First-principles data

| compound | case | theory | remark | result |
|---|---|---|---|---|
| H₃PO₄ attack on a SiH(GeH₃)₂-OH cluster representing SiGe with Si–O bond rupture in aqueous medium | with 3 extra explicit water molecules and 1 M etchant, via an associative route other than the lowest route identified | ωB97M-V/SMD//B3LYP-D4 | this method missed its lab check; rough, as a constrained structure stands in for a saddle | free energy of activation ΔG_act (25 °C, max. rise from reactants or any prior minimum) 63.0 kJ mol⁻¹ |
| Si-Si bond cleavage in SiF₃-SiH₂OH (a cluster model of silicon) by OH⁻ in aqueous solution | 3 extra explicit H2O, [etchant] = 1 M, associative pathway | ωB97M-V/SMD//B3LYP-D4 | this method missed its lab check | free energy of activation ΔG_act (25 °C, max. rise from reactants or any prior minimum) 94.7 kJ mol⁻¹; base-10 logarithm of the per-bond Eyring rate in s⁻¹ at 25 °C and an etchant concentration of 1 mol L⁻¹ -3.8 |
| aqueous Si–Si hydrolysis of the silicon model cluster SiH₂(SiH₃)–SiH₃ | cluster-continuum, 1 added explicit waters, pure H2O, direct pathway without adduct intermediate | DLPNO-CCSD(T)/CBS//B3LYP-D4 plus ωB97M-V/SMD solvation | this method missed its lab check | free energy of activation ΔG_act (25 °C, max. rise from reactants or any prior minimum) 172.7 kJ mol⁻¹; log10(k_Eyring/s⁻¹) per bond at 25 °C in pure water -17.5 |
| the aqueous cleavage of the Si-N bond of Si(OH)3-NHSiH3 (a cluster model of silicon nitride) by HF2⁻ | 4 further explicit waters, etchant at 1 mol/L, associative path | r2SCAN-D4/SMD//B3LYP-D4 | this method missed its lab check; ωB97M-V's Si-N barriers are far below those from measured etch rates | free energy of activation ΔG_act (25 °C, max. rise from reactants or any prior minimum) 36.9 kJ mol⁻¹; base-10 logarithm of the per-bond Eyring rate in s⁻¹ at 25 °C and an etchant concentration of 1 mol L⁻¹ 6.3 |